Calculated properties

Task: estimate the r²SCAN+D3(BJ)-ATM result for ZrS2I2 (P-1).
Answer: electron effective mass 2.00 electron masses

Q: What does OFR2 give for a neutral missing Zr atom (next to 6 Se) in trigonal Pt1 Se2 Te2 Zr1 (P3m1) (36-site supercell, all Δμ = 0 relative to the elemental phases) (remark: doubtful: it includes the strain energy of another functional's geometry)?
A: The formation energy is 6.08 eV.

Task: estimate the rev-vdW-DF2 result for the (110) facet of monoclinic Ge3 La1 Pt1 (P2/m) (thickness t = 12.0 Å).
Answer: work function 3.78 eV

Q: What does vdW-DF2 give for a Ca substitutional on Sc (next to 5 Cl and 1 Co) in rhombohedral Cl12 Co1 Sc7 (R-3) (sublattice concentration 1/14)?
A: The net spin moment of the cell is 0.997 μB and the largest spin moment on one atom is 0.148 μB.

Task: estimate the DFT (PBEsol) result for a Cl substitutional on F in a sheet of F2 O6 P2 Zr1 (sublattice concentration 1/6) (remark: doubtful).
Answer: electron affinity 3.48 eV

Task: estimate the DFT (r2SCAN) result for a neutral missing Fe atom in rhombohedral Co3 Fe1 Mg2 (R-3m) (24-site supercell, all Δμ = 0 relative to the elemental phases).
Answer: formation energy 1.44 eV

Task: estimate the DFT (r2SCAN) result for Nb2VC2 (P4/mbm).
Answer: volume 11.1 Å³ per atom

Task: estimate the WC result for a (10-11)-oriented film of In4 Pd1 Pt2 (about 7 Å thick, orientation given in the ordered crystal's axes, with magnesium in place of the outermost indium) (remark: doubtful).
Answer: density of states within about 0.2 eV of the Fermi level 0.408 states/eV per atom

Task: estimate the HSE06+D3 result for monoclinic Hf3 Pt2 Se10 (C2/m).
Answer: lattice constant a 14.17 Å, lattice constant b 3.714 Å, lattice constant c 13.93 Å, density 7.775 g/cm³, mean distance to the nearest neighbour 2.573 Å and β of the conventional cell 90.20 °

Task: estimate the r²SCAN+SOC result for Ga substituting for B in Mg2B (P-3m1) (1 in 18) (remark: doubtful: it includes the strain energy of another functional's geometry).
Answer: substitution energy 1.93 eV

Task: estimate the DFT (PBEsol) result for the (10-11) surface of YCr2O6 (P-31m) (12.7 Å film).
Answer: magnetic moment 0.33 μB per atom

Q: What does SG4 give for tetragonal Mo5 Nb1 Ta2 (I4/mmm) (remark: doubtful: it includes the strain energy of another functional's geometry)?
A: The formation energy is -0.14 eV per atom.

Q: What does r²SCAN+rVV10 give for cubic Al1 Fe1 Mn2 (F-43m)?
A: The density of states within about 0.4 eV of the Fermi level is 0.925 states/eV per atom and the spin polarisation near the Fermi level is -53.83 %.

Task: estimate the DFT (r2SCAN) result for the (10-10) facet of trigonal Co2 Ru3 (P-3m1) (thickness t = 9.1 Å).
Answer: calculated band gap 0.00 eV

Q: What does hybrid DFT (HSE06) give for the (100) facet of tetragonal Cu1 Rh2 W1 (I4/mmm) (thickness t = 7.7 Å) (remark: doubtful: it includes the strain energy of another functional's geometry)?
A: The surface energy is 2.81 J/m².

Task: estimate the AM05 result for a Ni substitutional on Al in D0c Pt3Al (25% Ni substitution).
Answer: density of states within about 0.4 eV of the Fermi level 0.941 states/eV per atom, spin polarisation near the Fermi level -13.38 %, net spin moment of the cell 1.111 μB and largest spin moment on one atom 0.661 μB